Calculated properties

amorphous In-Ga-Zn oxide (In:Ga:Zn = 1:1:4), O atom (bonded to 1 In, 1 Ga and 2 Zn at 1.84 to 2.41 Å), defect-free, quenched sample 3 by HSE06 on r²SCAN geometries (remark: such values missed their lab check; a learned potential made the glass) → C_Q (e²qQ/h) of ¹⁷O 1.61 MHz